Calculated properties

HSE run on CaB12Sn [Fm-3m], neutral Sn interstitial, 56-atom cell, from the pure elements (remark: doubtful: it includes the strain energy of another functional's geometry) finished: E_form = 5.99 eV
r²SCAN run on N2 S1 Sn1 Y4 [P6̄m2] finished: length of lattice vector a = 3.581 Å, c lattice constant = 13.94 Å